Computed values

CrRuP (space group Pnma, no. 62), under 7.5 GPa pressure | r2SCANh | E_onset (α = 10 μm⁻¹): 1.290 eV | R(589 nm): 54.87 % | n(589 nm): 5.111 | optical constant k at λ = 589 nm: 2.820 | n(193 nm): 1.937 | optical constant k at λ = 193 nm: 2.058
AuCl3 (space group P21/c, no. 14), under 8 GPa pressure | r2SCAN+D3(BJ) | distance from Au to its farthest first-shell neighbor: 2.333 Å | relative volume change: -22.12 %